| Crystal | Symmetry | Case | Method | Substitution energy [eV] |
|---|---|---|---|---|
| ordered Fe$_3$Ga$_{0.5}$Al$_{0.5}$ | P4/mmm | Ge$_{Al}$ center, site fraction 1/4 | r2SCAN meta-GGA | 0.4 |